r²SCAN+rVV10 gives La8CdSn5 in I-4 a calculated energy gap of 0.00 eV.
r²SCAN gives the (110) face of Ti$_{4}$As$_{3}$ in #220 a γ$_{surf}$ of 1.53 J/m^2.